DFT results

BaSr3NiO5 in R3m / r2SCAN+U / calculated density 5.63 g/cm³
BaPd₄Ge₄ in I422, #97, compare: mixture / RPBE / volume V from the Hammer–Hansen–Nørskov functional (RPBE) 21.16 Å³ per atom / E_form (GGA-RPBE) -0.531 eV per atom
Li9BeGe2 in P6/mmm / DFT (r2SCAN) / calculated density 2.05 g/cm³ / decomposition energy ΔEd (compound minus competing phases) 72 meV per atom / cohesive energy 2.36 eV per atom / N(EF) 0.19 per eV per atom
LaLuOs₄B₄ in F222, #22 / DFT (r2SCAN) / net magnetic moment μ 0.00 μ_B/atom